At the SCAN level, trigonal In2NP (P3m1) shows a formation energy of 0.0 eV/atom.
According to DFT-PBE, tetragonal Sc2AlGaN4 (P4/mmm) has a formation energy of -1.1 eV/atom.
According to SevenNet-l3i5 (machine-learned potential), cubic Sc2TiAlO6 (Fm-3m) has a formation energy of -2.8 eV/atom.
At the DFT-PBE level, trigonal Hf3Ti2Te10 (P-3m1) (remark: doubtful: it includes the strain energy of another functional's geometry) shows a formation energy of -0.8 eV/atom.
According to PET-OMat-S (machine-learned potential), trigonal W2SSe3 (P-3m1) (P-3m1 atomic arrangement with 20% mixed pairs) (remark: doubtful: it includes the strain energy of another functional's geometry) has a formation energy of -0.6 eV/atom.
According to SevenNet-0 (machine-learned potential), monoclinic HfTi2O6 (C2) has a formation energy of -3.1 eV/atom.
As measured, LaS (Fm-3m) has a formation enthalpy of -472 kJ/mol, or -2.45 eV/atom (298 K, solution calorimetry). At the PET-OMAD-S (machine-learned potential) level, rocksalt lanthanum monosulphide shows a formation energy of -2.1 eV/atom.
According to MACE-MPA-0 (machine-learned potential), orthorhombic MgZr2O5 (Cmcm) has a formation energy of -3.3 eV/atom.
According to SevenNet-l3i5 (machine-learned potential), tetragonal Ta3NbIr4 (I4/mmm) has a formation energy of -0.6 eV/atom.
According to PET-MAD-S 1.6 (machine-learned potential), trigonal Zr2Pb4C3Ge3 (P3m1) (remark: doubtful: it relaxed to a cell whose proportions differ from the given one's by over 8%) has a formation energy of 0.6 eV/atom.
Experiment gives MoC (simple hexagonal, P-6m2) a formation enthalpy of -8.4 kJ/mol, or -0.0435 eV/atom (298 K). According to SevenNet-0 (machine-learned potential), MoC (P63/mmc) has a formation energy of -0.1 eV/atom.
At the DFT-PBEsol level, tetragonal HfZr2TiO8 (P-4m2) shows a formation energy of -3.4 eV/atom.
At the DFT (r2SCAN) level, Na2BaNI (P4/mmm) shows a formation energy of -0.7 eV/atom.
According to DFT-PBEsol, Pb3STe2 (I4/mmm) has a formation energy of -0.4 eV/atom.
According to PBE+D3(BJ), AlB5Sb6 (Amm2) has a formation energy of 0.9 eV/atom.
According to rVV10, hexagonal NbWSe4 (P-6m2) has a formation energy of -0.6 eV/atom.
According to DFT (LDA), orthorhombic Ba2PbBi2 (Cmc21) has a formation energy of -0.8 eV/atom.
According to PET-OMAD-S (machine-learned potential), monoclinic ZrMoS5 (Pm) has a formation energy of -0.6 eV/atom.
According to DFT-PBE, LaFe12Si6 (R-3m) has a formation energy of -0.2 eV/atom.
According to SevenNet-0 (machine-learned potential), tetragonal Sn2HfTiO6 (I4mm) has a formation energy of -2.4 eV/atom.
According to PET-OMat-S (machine-learned potential), monoclinic CoPd3Ge2Si2 (Pm) has a formation energy of -0.4 eV/atom.
According to DFT-PBEsol, hexagonal Lu3Mn3Ga2Si (P-6) has a formation energy of -0.4 eV/atom.
According to PBE+D3(BJ), monoclinic CaCdI4 (P2/m) has a formation energy of -1.4 eV/atom.
At the MACE-MPA-0+D3(BJ) (machine-learned potential) level, rhombohedral La2PbSnO6 (R-3) shows a formation energy of -2.6 eV/atom.
According to DFT (LDA), rhombohedral copper aluminum telluride (R-3m) (remark: doubtful: it includes the strain energy of another functional's geometry) has a formation energy of -0.1 eV/atom.
According to DFT-PBEsol, tetragonal Ca3MgO4 (P4/mmm) has a formation energy of -2.9 eV/atom.
At the DFT (r2SCAN) level, IrCoSi2 (Pmc21) (remark: doubtful: it includes the strain energy of another functional's geometry) shows a formation energy of -0.6 eV/atom.
According to DFT-PBEsol, NbTiAl10 (P312) has a formation energy of -0.2 eV/atom.
According to DFT (r2SCAN), tetragonal NiZn (remark: doubtful: it includes the strain energy of another functional's geometry) has a formation energy of -0.2 eV/atom.
According to DFT-PBEsol, tetragonal HfZrTi2O8 (I-4) (remark: doubtful: it includes the strain energy of another functional's geometry) has a formation energy of -3.3 eV/atom.
At the DFT-PBEsol level, monoclinic BaHg2Si2S7 (Pc) shows a formation energy of -0.7 eV/atom.
According to DFT-PBE, hexagonal NiIn3 (P63/mmc) (remark: doubtful: it includes the strain energy of another functional's geometry) has a formation energy of 0.2 eV/atom.